Simulation summary

Q: What does rev-vdW-DF2 give for a 4-atom Ir cluster on hydroxylated α-Al2O3(0001), with 15.3 bridging OH per nm² (lowest form found, unreacted with the surface) (remark: the same calculation in r2SCAN+rVV10 missed its lab check)?
A: The island binding energy per atom with respect to well-separated adatoms (> 0 if bound) is 2.75 eV, the energy required to detach a single atom from the cluster onto the bare surface as an isolated adatom is 4.29 eV, the energy per atom relative to the bulk metal is 3.38 eV, the per-atom atomisation energy of the adsorbed cluster into gas-phase atoms, leaving the clean slab is 4.32 eV and the energy cost of dividing into two surface-bound clusters with 2 and 2 atoms is 4.15 eV.

Q: What does r²SCAN+rVV10 give for a cluster of 6 Ru atoms on the bare monoclinic HfO2(-111) surface (lowest-energy structure found, unreacted with the surface) (remark: this method missed its lab check; rests on an intact structure that is metastable against reacting with the surface; the program warned about an electronic state)?
A: The island binding energy per atom with respect to well-separated adatoms (> 0 if bound) is 1.84 eV and the energy required to detach a single atom from the cluster onto the bare surface as an isolated adatom is 2.34 eV.

Q: What does r²SCAN+rVV10 give for an adsorbed platinum cluster of 5 atoms on clean ZrN(100) (lowest-energy structure found, unreacted with the surface) (remark: this method missed its lab check; a larger cell may hold a lower, longer shape)?
A: The island binding energy per atom with respect to well-separated adatoms (> 0 if bound) is 0.42 eV, the energy required to detach a single atom from the cluster onto the bare surface as an isolated adatom is 0.53 eV, the energy per atom relative to the bulk metal is 0.38 eV, the per-atom atomisation energy of the adsorbed cluster into gas-phase atoms, leaving the clean slab is 5.73 eV and the energy cost of dividing into two surface-bound clusters with 3 and 2 atoms is 0.94 eV.

Q: What does r²SCAN+rVV10 give for a 2-atom Ir cluster on β-Si3N4(0001) with 6.0 Si-H and 6.0 NH per nm² (most stable structure found, including reactions with the surface) (remark: this method missed its lab check; it reacts with the surface, and a lower structure may well be missing)?
A: The island binding energy per atom with respect to well-separated adatoms (> 0 if bound) is 1.01 eV, the energy per atom relative to the bulk metal is 2.49 eV and the per-atom atomisation energy of the adsorbed cluster into gas-phase atoms, leaving the clean slab is 5.09 eV.

Task: estimate the r²SCAN+rVV10 result for Co_6 on θ-TaN(0001) terminated by 1 ML NH at the next N sites (lowest-energy structure found, unreacted with the surface) (remark: this method missed its lab check; rests on an intact structure that is metastable against reacting with the surface; the program warned about an electronic state; the slab's magnetism may be an artefact; an idealized termination).
Answer: island binding energy per atom with respect to well-separated adatoms (> 0 if bound) -0.08 eV, energy required to detach a single atom from the cluster onto the bare surface as an isolated adatom -0.04 eV, per-atom atomisation energy of the adsorbed cluster into gas-phase atoms, leaving the clean slab 2.87 eV, energy cost of dividing into two surface-bound clusters with 4 and 2 atoms 0.20 eV and energy cost of dividing into two surface-bound clusters with 3 and 3 atoms -1.75 eV

Q: What does DFT (PBEsol) give for an adsorbed aluminum cluster of 5 atoms on clean GaN(10-10) (lowest-energy structure found, unreacted with the surface) (remark: the same calculation in r2SCAN+rVV10 missed its lab check)?
A: The island binding energy per atom with respect to well-separated adatoms (> 0 if bound) is 0.75 eV, the energy required to detach a single atom from the cluster onto the bare surface as an isolated adatom is 1.01 eV, the energy per atom relative to the bulk metal is 0.11 eV, the per-atom atomisation energy of the adsorbed cluster into gas-phase atoms, leaving the clean slab is 3.70 eV and the energy cost of dividing into two surface-bound clusters with 3 and 2 atoms is 1.37 eV.

Task: estimate the r²SCAN+rVV10 result for 3-atom Ni nanocluster on adsorbate-free beta-Mo2N(001) (lowest-energy structure found, unreacted with the surface) (remark: this method missed its lab check; rests on an intact structure that is metastable against reacting with the surface; the slab's magnetism may be an artefact).
Answer: island binding energy per atom with respect to well-separated adatoms (> 0 if bound) 0.16 eV, energy required to detach a single atom from the cluster onto the bare surface as an isolated adatom 0.62 eV, energy per atom relative to the bulk metal 0.64 eV and per-atom atomisation energy of the adsorbed cluster into gas-phase atoms, leaving the clean slab 4.21 eV

Task: estimate the r²SCAN+rVV10 result for an adsorbed rhodium cluster of 4 atoms on clean TiN(100) (lowest-energy structure found, unreacted with the surface) (remark: this method missed its lab check).
Answer: island binding energy per atom with respect to well-separated adatoms (> 0 if bound) 0.58 eV, energy required to detach a single atom from the cluster onto the bare surface as an isolated adatom 0.86 eV, energy per atom relative to the bulk metal 1.44 eV, per-atom atomisation energy of the adsorbed cluster into gas-phase atoms, leaving the clean slab 4.35 eV and energy cost of dividing into two surface-bound clusters with 2 and 2 atoms 1.00 eV

Q: What does r²SCAN+rVV10 give for a 4-atom W cluster on bare WC(0001), ending in W (lowest-energy structure found, unreacted with the surface) (remark: this method missed its lab check)?
A: The island binding energy per atom with respect to well-separated adatoms (> 0 if bound) is 0.71 eV, the energy required to detach a single atom from the cluster onto the bare surface as an isolated adatom is 1.68 eV, the energy per atom relative to the bulk metal is 1.51 eV, the per-atom atomisation energy of the adsorbed cluster into gas-phase atoms, leaving the clean slab is 6.84 eV and the energy cost of dividing into two surface-bound clusters with 2 and 2 atoms is 2.04 eV.

Task: estimate the r²SCAN+rVV10 result for a 4-atom Ag cluster on a free monolayer of MoS2, with one top S in 16 missing (lowest form found, unreacted with the surface) (remark: this method missed its lab check; each separated part has a vacancy of its own).
Answer: island binding energy per atom with respect to well-separated adatoms (> 0 if bound) -0.48 eV, energy required to detach a single atom from the cluster onto the bare surface as an isolated adatom -0.50 eV and energy cost of dividing into two surface-bound clusters with 2 and 2 atoms 0.86 eV

Q: What does r²SCAN+rVV10 give for an adsorbed tantalum cluster of 2 atoms on clean InP(110) (most stable structure found, including reactions with the surface) (remark: this method missed its lab check; an atom lies within the surface; it reacts with the surface, and a lower structure may well be missing)?
A: The island binding energy per atom with respect to well-separated adatoms (> 0 if bound) is 0.75 eV, the energy per atom relative to the bulk metal is 1.61 eV and the per-atom atomisation energy of the adsorbed cluster into gas-phase atoms, leaving the clean slab is 6.69 eV.

Task: estimate the RPBE result for 3-atom Au cluster on the Mo(110) surface (lowest-energy structure found, unreacted with the surface) (remark: the same calculation in r2SCAN+rVV10 missed its lab check).
Answer: island binding energy per atom with respect to well-separated adatoms (> 0 if bound) -0.04 eV, energy required to detach a single atom from the cluster onto the bare surface as an isolated adatom -0.09 eV, energy per atom relative to the bulk metal -0.65 eV and per-atom atomisation energy of the adsorbed cluster into gas-phase atoms, leaving the clean slab 3.11 eV